First-principles data

We ran PBEsol on Cu2O3 in Fdd2 and found that its volume is 9.7 Å³ per atom.
When monoclinic In6NP2Ti6 in C2/m is calculated with PBEsol, the volume is 18.5 Å³ per atom.
When orthorhombic Co2GeLaScSi in Imm2 is calculated with r²SCAN, the volume is 18.4 Å³ per atom.
We ran PBEsol on triclinic Pb10SSe8Te in P-1 and found that its volume is 28.6 Å³ per atom.
When orthorhombic AgPdSc in Cmcm is calculated with r2SCAN+SOC, the volume is 17.5 Å³ per atom.
When orthorhombic CdO3Zn2 in Cmc21 is calculated with PBEsol, the volume is 13.1 Å³ per atom.
We ran PBEsol on tetragonal AgAl2Cu4 in I4/mmm and found that its volume is 12.9 Å³ per atom.
When tetragonal Nb2NiPtSi4 in P-4m2 is calculated with PBEsol, the volume is 14.3 Å³ per atom.
We ran PBEsol on tetragonal AgBiMg in P4/nmm and found that its volume is 23.1 Å³ per atom.
When monoclinic Ca4Co3Mg2Rh in C2 is calculated with r²SCAN, the volume is 21.4 Å³ per atom.
We ran PBEsol on orthorhombic Co4NiPt3 in Immm and found that its volume is 12.3 Å³ per atom.
We ran r²SCAN on monoclinic Rh2W in P21/m and found that its volume is 14.3 Å³ per atom.
When tetragonal CuP2Si in I-42d is calculated with PBEsol, the volume is 17.5 Å³ per atom.
We ran PBEsol on PtAu in Pmmn and found that its volume is 16.0 Å³ per atom.
We ran PBEsol on Sr2CaTcO6 in I4/m and found that its volume is 13.4 Å³ per atom.
We ran SevenNet-0 (machine-learned potential) on Mg6Y6PdPtAg2Al2 in P-6 and found that its volume is 23.0 Å³ per atom.